bare W(110) slab, H2 adsorbed on a full inhibitor layer of 3-hexyne (bound by hexyne → C6H9* + ½ H2; 3.4 per nm²), 1.48 nm² supercell; r²SCAN+rVV10; minimum H(molecule)–W(surface) distance 1.84 angstrom; adsorption-induced strain of the molecule's most stretched H–H bond 19 %; adsorbate net charge from Bader analysis -0.15 e